Within DFT (r2SCAN), neutral antisite manganese on the gold sublattice (MnAu) in cubic MnAu2Ga (Fm-3m) (32-atom simulation cell, with respect to the elemental phases) is found to have a formation energy of 0.29 eV. Within hybrid DFT (HSE06), the neutral molybdenum vacancy (VMo) in orthorhombic Ti2TaMoSi4 (Pmm2) (32-atom simulation cell, with respect to the elemental phases) (remark: doubtful: it includes the strain energy of another functional's geometry) is found to have a formation energy of 2.23 eV. A neutral H vacancy in SrZnBiH (P3m1) (36-atom cell, from the pure elements) was studied in DFT (r2SCAN) (remark: doubtful), where its formation energy equals 0.84 eV. Within MS-B86bl, the neutral arsenic vacancy (VAs) (4-fold site) in tetragonal Sr2Pd4PAs3 (P-4m2) (40-atom simulation cell, with respect to the elemental phases) (remark: doubtful: it includes the strain energy of another functional's geometry) is found to have a formation energy of 1.04 eV. Within rev-vdW-DF2, neutral antisite aluminum on the silicon sublattice (AlSi) in trigonal La3AuAl3Si2 (P31m) (27-atom simulation cell, with respect to the elemental phases) (remark: doubtful: it includes the strain energy of another functional's geometry) is found to have a formation energy of 0.53 eV. Within DFT (r2SCAN), the neutral copper vacancy (VCu) in monoclinic Ni8CuSn2Sb (Cm) (48-atom simulation cell, with respect to the elemental phases) is found to have a formation energy of 0.25 eV. Neutral oxygen at an interstitial site (O_i) in monoclinic PdNb2S2Se4 (C2/m) (27-atom simulation cell, with respect to the elemental phases) was studied in hybrid DFT (HSE06) (remark: doubtful: it includes the strain energy of another functional's geometry), where its formation energy equals -0.16 eV. Within DFT (r2SCAN), the neutral nitrogen self-interstitial (N_i) in cubic Ca3NTe (Pm-3m) (40-atom simulation cell, with respect to the elemental phases) is found to have a formation energy of -1.02 eV. The neutral silver vacancy (VAg) (site 3 of 3) in monoclinic Pt2Ag3 (P2/m) (in the platinum-rich limit, using a cell of 30 atoms) was studied in TM (remark: doubtful: it includes the strain energy of another functional's geometry), where its formation energy equals 1.57 eV. The neutral tellurium vacancy (VTe) in cubic CrNi3Te4 (P-43m) (32-atom simulation cell, with respect to the elemental phases) was studied in SevenNet-l3i5 (machine-learned potential), where its formation energy equals 2.61 eV. The neutral zinc vacancy (VZn) (site 4 of 5) in orthorhombic Zn8S4Se3Te (Pmm2) (32-atom simulation cell, with respect to the elemental phases) was studied in SevenNet-0 (machine-learned potential), where its formation energy equals 2.61 eV. The neutral palladium vacancy (VPd) in tetragonal Ca2Pt3PdAl4 (P-4m2) (40-atom simulation cell, with respect to the elemental phases) was studied in PET-OMat-S (machine-learned potential), where its formation energy equals 1.38 eV. Within DFT (r2SCAN), a neutral O vacancy (next to 3 Sc) in Y2LuScO6 (P-6m2) (30-atom cell, from the pure elements) is found to have a formation energy of 6.59 eV. Neutral oxygen at an interstitial site (O_i) in cubic AuAg7 (Fm-3m) (in the gold-rich limit, using a cell of 32 atoms) was studied in hybrid DFT (HSE06) (remark: doubtful: it includes the strain energy of another functional's geometry), where its formation energy equals 1.40 eV. A neutral Sb vacancy (site 2 of 2) in Au4In3Sn3Sb2 (Cm) (36-atom cell, from the pure elements) was studied in PET-OMAD-S (machine-learned potential), where its formation energy equals 0.15 eV. Neutral antisite scandium on the zinc sublattice (ScZn) in tetragonal ScZrZn2 (P4/mmm) (32-atom simulation cell, with respect to the elemental phases) was studied in r2SCAN+SOC (remark: doubtful: it includes the strain energy of another functional's geometry), where its formation energy equals 1.59 eV.